Computed values

polar orthorhombic (Pca21) ZrO2 with Al on 6.25% of the cation sites, Si on 3.12% of the cation sites and compensating vacancies on 1.56% of the O sites, stress-free, one quasi-random Zr29Al2SiO63 cell, single domain, axis 1 the long one and 3 along the polarization as counted from fluorite / DFT (PBEsol) (remark: not checked against measurements; the polar phase is strongly distorted) / piezoelectric stress constant e33 -1.40 C/m2 / piezoelectric stress constant e31 -1.07 C/m2 / piezoelectric stress constant e32 -1.68 C/m2 / piezoelectric stress constant e15 -0.29 C/m2 / piezoelectric stress constant e24 0.97 C/m2